First-principles data

According to ωB97M-V with measured sublimation enthalpies, the reaction Mo((CH3)3CN)2Cl2(g) + 2 Zn(C2H5)2(g) → Mo(s) + 2 Zn(C2H5)Cl(g) + 2 CH3C(CH2)CH3(g) + 2 C2H4(g) + 2 H2(g) + N2(g) (remark: this method missed its lab check) has a reaction enthalpy at 298 K of 0.28 eV.
According to CCSD(T) with measured sublimation enthalpies, the reaction Ru(cod)(CO)3(g) + 2 CH3OH(g) → Ru(s) + 4 C2H4(g) + 2 HCHO(g) + 3 CO(g) (cod: 1,5-cyclooctadiene) has a reaction enthalpy at 298 K of 4.53 eV.
At the ωB97M-V with measured sublimation enthalpies level, the reaction Rh(CH2CHCHCH2)Cp(g) + 25/2 H2(g) → Rh(s) + 9 CH4(g) (remark: this method missed its lab check) shows a reaction enthalpy at 298 K of -10.45 eV.
At the CCSD(T) with measured sublimation enthalpies level, the reaction Ir(MeCp)(chd)(g) + 12 HCOOH(g) → Ir(s) + 24 CO(g) + 39/2 H2(g) (chd: 1,3-cyclohexadiene) shows a reaction enthalpy at 298 K of 16.89 eV.